Formula	Space group	Method	Result
tetragonal Ba4O12Ta2TiZn	No. 123	r2SCAN + SOC	VB spin splitting 0.00 meV; valence-band spin-splitting coefficient α 0.00 eV Å; SOC-induced conduction-band spin splitting 0.00 meV; conduction-band spin-splitting coefficient α 0.00 eV Å
rhombohedral B2GaO6Sc	No. 148	r2SCAN + SOC	VB spin splitting 0.00 meV; valence-band spin-splitting coefficient α 0.00 eV Å; SOC-induced conduction-band spin splitting 0.00 meV; conduction-band spin-splitting coefficient α 0.00 eV Å
orthorhombic strontium tungstate (SrWO4)	No. 36	r2SCAN + SOC	VB spin splitting 2 meV; SOC-induced conduction-band spin splitting 59 meV; conduction-band spin-splitting coefficient α 0.46 eV Å
orthorhombic Cl3Cs2FPb	No. 71	r2SCAN + SOC	VB spin splitting 0.00 meV; valence-band spin-splitting coefficient α 0.00 eV Å; SOC-induced conduction-band spin splitting 0.00 meV; conduction-band spin-splitting coefficient α 0.00 eV Å
orthorhombic BiCa2O6V	No. 36	r2SCAN + SOC	VB spin splitting 3 meV; SOC-induced conduction-band spin splitting 66 meV
orthorhombic CdK2Sb2Sr	No. 26	r2SCAN + SOC	VB spin splitting 9 meV; valence-band spin-splitting coefficient α 0.44 eV Å; SOC-induced conduction-band spin splitting 1 meV; conduction-band spin-splitting coefficient α 0.18 eV Å
monoclinic Rb2Se6Y2Zr	No. 12	r2SCAN + SOC	VB spin splitting 0.00 meV; valence-band spin-splitting coefficient α 0.00 eV Å; SOC-induced conduction-band spin splitting 0.00 meV; conduction-band spin-splitting coefficient α 0.00 eV Å
trigonal Ba3N4O9Si6	No. 143	r2SCAN + SOC	VB spin splitting 1 meV; SOC-induced conduction-band spin splitting 0.00 meV
trigonal F6HgRhTl	No. 149	r2SCAN + SOC	VB spin splitting 160 meV; SOC-induced conduction-band spin splitting 120 meV
tetragonal Cs2Ga9Rb	No. 119	r2SCAN + SOC	VB spin splitting 30 meV; SOC-induced conduction-band spin splitting 2 meV
monoclinic C2K2O6Pd	No. 12	r2SCAN + SOC	VB spin splitting 0.00 meV; valence-band spin-splitting coefficient α 0.00 eV Å; SOC-induced conduction-band spin splitting 0.00 meV; conduction-band spin-splitting coefficient α 0.00 eV Å
monoclinic AgBr6K5	No. 12	r2SCAN + SOC	VB spin splitting 0.00 meV; valence-band spin-splitting coefficient α 0.00 eV Å; SOC-induced conduction-band spin splitting 0.00 meV; conduction-band spin-splitting coefficient α 0.00 eV Å
rhombohedral Br8Mg3Sn	No. 166	r2SCAN + SOC	VB spin splitting 0.00 meV; valence-band spin-splitting coefficient α 0.00 eV Å; SOC-induced conduction-band spin splitting 0.00 meV; conduction-band spin-splitting coefficient α 0.00 eV Å
monoclinic C10H12Br4N2Pb	No. 12	r2SCAN + SOC	VB spin splitting 0.00 meV; valence-band spin-splitting coefficient α 0.00 eV Å; SOC-induced conduction-band spin splitting 0.00 meV; conduction-band spin-splitting coefficient α 0.00 eV Å
orthorhombic As2Fr2Ga2O7	No. 44	r2SCAN + SOC	VB spin splitting 11 meV; valence-band spin-splitting coefficient α 0.15 eV Å; SOC-induced conduction-band spin splitting 0.00 meV
monoclinic Ag3F6In	No. 14	r2SCAN + SOC	VB spin splitting 0.00 meV; valence-band spin-splitting coefficient α 0.00 eV Å; SOC-induced conduction-band spin splitting 0.00 meV; conduction-band spin-splitting coefficient α 0.00 eV Å
rhombohedral AsGaO3	No. 160	r2SCAN + SOC	VB spin splitting 0.00 meV; SOC-induced conduction-band spin splitting 0.00 meV
tetragonal Br2CaIRb	No. 99	r2SCAN + SOC	VB spin splitting 0.00 meV; SOC-induced conduction-band spin splitting 0.00 meV
KTl2ScCl6	R-3	r2SCAN + SOC	VB spin splitting 0.00 meV; valence-band spin-splitting coefficient α 0.00 eV Å; conduction-band split-off energy 0.10 eV; SOC-induced conduction-band spin splitting 0.00 meV; conduction-band spin-splitting coefficient α 0.00 eV Å
tetragonal Cs2H4Hg2Pd	No. 139	r2SCAN + SOC	VB spin splitting 0.00 meV; valence-band spin-splitting coefficient α 0.00 eV Å; SOC-induced conduction-band spin splitting 0.00 meV; conduction-band spin-splitting coefficient α 0.00 eV Å
hexagonal Cu6GeMoS8	No. 186	r2SCAN + SOC	VB spin splitting 0.00 meV; valence-band spin-splitting coefficient α 0.06 eV Å; SOC-induced conduction-band spin splitting 8 meV
triclinic BrClPdTe	No. 2	r2SCAN + SOC	VB spin splitting 0.00 meV; valence-band spin-splitting coefficient α 0.00 eV Å; SOC-induced conduction-band spin splitting 0.00 meV; conduction-band spin-splitting coefficient α 0.00 eV Å
triclinic C10H8O3	No. 2	r2SCAN + SOC	VB spin splitting 0.00 meV; valence-band spin-splitting coefficient α 0.00 eV Å; SOC-induced conduction-band spin splitting 0.00 meV; conduction-band spin-splitting coefficient α 0.00 eV Å
triclinic AgCl6Sn2Tl	No. 1	r2SCAN + SOC	VB spin splitting 4 meV; valence-band spin-splitting coefficient α 0.10 eV Å; SOC-induced conduction-band spin splitting 98 meV